Calculated properties

We ran HSE06 hybrid DFT on tetragonal Al1 In1 La2 O2 Sr4 (#139) and found that its C33 is 98.20 GPa, its C44 is 45.84 GPa, its Hill-averaged Poisson ratio is 0.204, its longitudinal sound speed in the polycrystalline material is 4.587 km s⁻¹, its vt (polycrystal) is 2.795 km s⁻¹ and its elastic-constant Debye temperature TD is 306.3 K. We ran DFT (PBEsol) on LaCuAlSi2 (I4mm) and found that its C33 is 169.4 GPa, its C44 is 72.96 GPa, its orientationally averaged unscreened plasma frequency is 5.026 eV, its ab-plane unscreened plasma frequency is 5.773 eV, its Drude plasma frequency for light polarized along c is 3.021 eV and its orientationally averaged ρλ figure of merit is 17.99 10⁻¹⁶ Ω m². We ran GFN1-xTB (tight binding) on trigonal C3 Ge4 Pb1 (#156) and found that its C33 is 251.6 GPa, its C44 is 32.94 GPa, its Hill-averaged Poisson ratio is 0.317, its longitudinal sound speed in the polycrystalline material is 4.904 km s⁻¹, its vt (polycrystal) is 2.538 km s⁻¹ and its elastic-constant Debye temperature TD is 329.9 K. When rhombohedral K1 Nb2 O6 Rb1 (#160) is calculated with DFT (PBEsol), the C33 is 223.2 GPa, the C44 is 30.66 GPa, the Hill-averaged Poisson ratio is 0.350, the longitudinal sound speed in the polycrystalline material is 5.738 km s⁻¹, the vt (polycrystal) is 2.754 km s⁻¹ and the elastic-constant Debye temperature TD is 390.8 K. We ran DFT (PBEsol) on rhombohedral As1 Ga3 In2 P4 (#160) and found that its C33 is 149.6 GPa, its C44 is 35.11 GPa, its Hill-averaged Poisson ratio is 0.266, its Vickers hardness HV from an empirical formula is 6.032 GPa, its longitudinal sound speed in the polycrystalline material is 5.182 km s⁻¹ and its vt (polycrystal) is 2.925 km s⁻¹. We ran rVV10 on WPt3S8 (P-3m1) and found that its C33 is 36.85 GPa, its C44 is 21.01 GPa and its Hill-averaged Poisson ratio is 0.242. We ran DFT (PBEsol) on tetragonal Rh1 Ru1 Si2 Sr2 (#115) and found that its C33 is 15.15 GPa, its C44 is 29.84 GPa, its orientationally averaged unscreened plasma frequency is 3.210 eV, its ab-plane unscreened plasma frequency is 3.080 eV, its Drude plasma frequency for light polarized along c is 3.457 eV and its orientationally averaged ρλ figure of merit is 19.82 10⁻¹⁶ Ω m². We ran r2SCAN meta-GGA on CaBi2ZrO6 (R-3) and found that its C33 is 137.6 GPa, its C44 is 47.78 GPa, its Hill-averaged Poisson ratio is 0.252, its longitudinal sound speed in the polycrystalline material is 4.626 km s⁻¹, its vt (polycrystal) is 2.665 km s⁻¹ and its elastic-constant Debye temperature TD is 354.8 K. When CdAlAsSe (R3m) is calculated with r2SCAN meta-GGA, the C33 is 125.9 GPa, the C44 is 24.16 GPa, the Hill-averaged Poisson ratio is 0.305, the longitudinal sound speed in the polycrystalline material is 4.592 km s⁻¹, the vt (polycrystal) is 2.434 km s⁻¹ and the elastic-constant Debye temperature TD is 275.6 K. When tetragonal As2 Ir1 Ru1 Sr1 (#119) is calculated with DFT (PBEsol), the C33 is 96.31 GPa, the C44 is 18.80 GPa, the orientationally averaged unscreened plasma frequency is 3.450 eV, the ab-plane unscreened plasma frequency is 3.624 eV, the Drude plasma frequency for light polarized along c is 3.073 eV and the orientationally averaged ρλ figure of merit is 20.71 10⁻¹⁶ Ω m². We ran DFT (PBEsol) on rhombohedral Br1 H1 P2 Sr4 (#166) and found that its C33 is 29.19 GPa, its C44 is 21.63 GPa, its Hill-averaged Poisson ratio is 0.235, its longitudinal sound speed in the polycrystalline material is 3.807 km s⁻¹, its vt (polycrystal) is 2.239 km s⁻¹ and its elastic-constant Debye temperature TD is 243.5 K. We ran DFT (PBEsol) on rhombohedral Br6 Hf1 Li2 (#148) and found that its C33 is 7.67 GPa, its C44 is 1.91 GPa, its highest zone-center phonon frequency of the computed cell is 282.4 cm^-1 and its Hill-averaged Poisson ratio is 0.240.